{"compound": "Pm6ZnS4", "space_group": "Cmcm", "method": "Meep, on r2SCAN", "wire-grid extinction ratio (ER) at λ = 365 nm [dB]": 11.7, "optical transmission through the wire-grid polarizer (WGP) at 365 nm [%]": 59}
{"compound": "LaNiTeO₆", "space_group": "C2, #5", "system": "gap: own, wavelength: 365, period: 100, width: 30, height: 150", "method": "Meep, on r2SCAN", "wire-grid extinction ratio (ER) at λ = 365 nm [dB]": 4.4, "optical transmission through the wire-grid polarizer (WGP) at 365 nm [%]": 84}
{"compound": "Cr₂VO₆", "space_group": "P4₂/mnm, #136", "method": "Meep, on r2SCAN", "wire-grid extinction ratio (ER) at λ = 365 nm [dB]": 19.7, "optical transmission through the wire-grid polarizer (WGP) at 365 nm [%]": 70}
{"compound": "Co₄NiCd₅", "space_group": "P4/mmm, #123", "system": "gap: HSE06, wavelength: 365, period: 100, width: 30, height: 150", "method": "Meep, on r2SCAN", "wire-grid extinction ratio (ER) at λ = 365 nm [dB]": 28.3, "optical transmission through the wire-grid polarizer (WGP) at 365 nm [%]": 66}
{"compound": "tetragonal Cu₂CdGeSe₄", "method": "Meep, on r2SCAN+rVV10 with the gap of HSE06", "wire-grid extinction ratio (ER) at λ = 365 nm [dB]": 12.4, "optical transmission through the wire-grid polarizer (WGP) at 365 nm [%]": 77}
{"compound": "CuTi₄Se₈", "space_group": "C2/m, #12", "method": "Meep, on r2SCAN+rVV10", "wire-grid extinction ratio (ER) at λ = 365 nm [dB]": 27.9, "optical transmission through the wire-grid polarizer (WGP) at 365 nm [%]": 66}
{"compound": "Dy₃Mg₈", "space_group": "R-3m, #166", "method": "Meep, on r2SCAN+rVV10", "wire-grid extinction ratio (ER) at λ = 365 nm [dB]": 24.4, "optical transmission through the wire-grid polarizer (WGP) at 365 nm [%]": 68}
{"compound": "Y₄TlS₂", "space_group": "Cmcm, #63", "method": "Meep, on r2SCAN", "wire-grid extinction ratio (ER) at λ = 365 nm [dB]": 18.0, "optical transmission through the wire-grid polarizer (WGP) at 365 nm [%]": 64}
{"compound": "HfAs", "space_group": "Cmcm", "method": "Meep, on r2SCAN", "wire-grid extinction ratio (ER) at λ = 365 nm [dB]": 32.9, "optical transmission through the wire-grid polarizer (WGP) at 365 nm [%]": 64}
{"compound": "Hf₂CN", "space_group": "R-3m, #166", "method": "Meep, on r2SCAN", "wire-grid extinction ratio (ER) at λ = 365 nm [dB]": 13.9, "optical transmission through the wire-grid polarizer (WGP) at 365 nm [%]": 72}
{"compound": "Zr₂PSe₂", "space_group": "R-3m, #166", "method": "Meep, on r2SCAN+rVV10", "wire-grid extinction ratio (ER) at λ = 365 nm [dB]": 26.9, "optical transmission through the wire-grid polarizer (WGP) at 365 nm [%]": 66}
{"compound": "Fe₆Ga", "space_group": "R-3m, #166", "method": "Meep, on r2SCAN+rVV10", "wire-grid extinction ratio (ER) at λ = 365 nm [dB]": 31.4, "optical transmission through the wire-grid polarizer (WGP) at 365 nm [%]": 66}
{"compound": "Ho₃Sc₂S₇", "space_group": "Cm, #8", "system": "gap: HSE06, wavelength: 365, period: 100, width: 30, height: 150", "method": "Meep, on PBEsol", "wire-grid extinction ratio (ER) at λ = 365 nm [dB]": 23.4, "optical transmission through the wire-grid polarizer (WGP) at 365 nm [%]": 68}
{"compound": "Sc5Co2In4", "space_group": "Pbam", "method": "Meep, on r2SCAN", "wire-grid extinction ratio (ER) at λ = 365 nm [dB]": 28.3, "optical transmission through the wire-grid polarizer (WGP) at 365 nm [%]": 66}
{"compound": "Hf₂TiC₂", "space_group": "C2/m, #12", "method": "Meep, on r2SCAN", "wire-grid extinction ratio (ER) at λ = 365 nm [dB]": 24.1, "optical transmission through the wire-grid polarizer (WGP) at 365 nm [%]": 66}
{"compound": "fcc Ag", "method": "Meep, on r2SCAN", "wire-grid extinction ratio (ER) at λ = 365 nm [dB]": 4.9, "optical transmission through the wire-grid polarizer (WGP) at 365 nm [%]": 52}
{"compound": "HfIn4C4", "space_group": "P-3m1", "system": "gap: own, wavelength: 365, period: 100, width: 30, height: 150", "method": "Meep, on PBEsol", "wire-grid extinction ratio (ER) at λ = 365 nm [dB]": 34.7, "optical transmission through the wire-grid polarizer (WGP) at 365 nm [%]": 64}
{"compound": "HgGaSbTe", "space_group": "R3m", "method": "Meep, on r2SCAN+rVV10", "wire-grid extinction ratio (ER) at λ = 365 nm [dB]": 39.8, "optical transmission through the wire-grid polarizer (WGP) at 365 nm [%]": 62}
{"compound": "HfZnAl", "space_group": "Imma", "system": "gap: HSE06, wavelength: 365, period: 100, width: 30, height: 150", "method": "Meep, on PBEsol", "wire-grid extinction ratio (ER) at λ = 365 nm [dB]": 34.2, "optical transmission through the wire-grid polarizer (WGP) at 365 nm [%]": 65}
{"compound": "orthorhombic LuNiO₃", "method": "Meep, on r2SCAN with the gap of HSE06", "wire-grid extinction ratio (ER) at λ = 365 nm [dB]": 12.4, "optical transmission through the wire-grid polarizer (WGP) at 365 nm [%]": 62}
{"compound": "LaZnSbO", "space_group": "P4/nmm, #129", "system": "gap: HSE06, wavelength: 365, period: 100, width: 30, height: 225", "method": "Meep, on r2SCAN with the gap of HSE06", "wire-grid extinction ratio (ER) at λ = 365 nm [dB]": 63.7, "optical transmission through the wire-grid polarizer (WGP) at 365 nm [%]": 36}
{"compound": "Cu₂CdSnTe₂S₂", "space_group": "C2, #5", "system": "gap: own, wavelength: 365, period: 100, width: 30, height: 150", "method": "Meep, on r2SCAN+rVV10", "wire-grid extinction ratio (ER) at λ = 365 nm [dB]": 18.3, "optical transmission through the wire-grid polarizer (WGP) at 365 nm [%]": 72}
{"compound": "Ba2GdCu3O6", "space_group": "P4/mmm", "method": "Meep, on r2SCAN+U with the gap of HSE06", "wire-grid extinction ratio (ER) at λ = 365 nm [dB]": 2.3, "optical transmission through the wire-grid polarizer (WGP) at 365 nm [%]": 92}
{"compound": "Hf2Pd2Au", "space_group": "Cmcm", "method": "Meep, on r2SCAN", "wire-grid extinction ratio (ER) at λ = 365 nm [dB]": 29.8, "optical transmission through the wire-grid polarizer (WGP) at 365 nm [%]": 65}